Simulation summary

When Fe₇Ga [I4/mmm] ((110)-plane biaxial strain: +3%) is calculated with PBEsol+DMFT, the largest long-lived d-shell local moment in the paramagnetic state is 2.318 μB and the instantaneous d-shell moment (maximum over sites) is 2.610 μB.